formula, symmetry, case, functional, remark, isotropic ²⁹Si hyperfine coupling a [MHz], axial ²⁹Si hyperfine coupling b (A∥ = a + 2b) [MHz]
diamond cubic silicon, #227, "Sb-vacancy complex (V_{Si}–Sb_{Si}), charge 0, spin 1/2, about Cs symmetry, nucleus: Si with 4 Si at 2.36 Å, 5.92 Å from the atom with the most spin", r²SCAN on HSE06 geometries, the ground state is unsure; the isotropic part lacks core polarization, -13.0, -2.06
zinc-blende silicon carbide, -, "pair made of a Si vacancy and C-site O (V_{Si}–O_{C}), 3C polytype, charge -1, spin 1/2, about Cs symmetry, nucleus: Si with 4 C at 1.83 to 1.91 Å, 1.83 Å from the atom with the most spin", HSE06, the isotropic part lacks core polarization, 29.9, 0.61